Task: estimate the r2SCAN+rVV10 result for F<sub>2</sub> on GaN(0001) with 75% of top Ga sites capped by OH and 25% by H<sub>2</sub>O (associative (non-dissociative) adsorption at 0.95 nm⁻²) (remark: the slab has an unscreened polarization field; the surface is metastable, as it has a lower form; at best metastable, as a reacted form is lower in r2SCAN+rVV10).
Answer: shortest hydrogen bond (O-H···F, from the surface's H to the acceptor) 1.96 Å and largest change in F-F bond length on adsorption 0.177 Å

Task: estimate the rev-vdW-DF2 result for interstitial B inside the layer in free-standing monolayer 1T-SnS2 (remark: such values missed their lab check).
Answer: transition level above valence band (+2/+1) -0.42 eV, transition level below conduction band (+2/+1) 1.90 eV and transition level relative to the vacuum level (+2/+1) -7.36 eV